Computed values

compound & theory & first product's Hirshfeld charge on molybdenum [e] & distance between the newly bonded Si and F atoms in the second product [angstrom] & second-product Mayer bond order for the newly created Si–F bond & Hirshfeld charge on Si in the second product [e] \\
\hline
gas-phase abstraction reaction of MoOF₄ with SiCl₃ to give MoOF₃ and SiCl₃F & ωB97X-D3(BJ) & 1.05 & 1.58 & 1.18 & 0.42 \\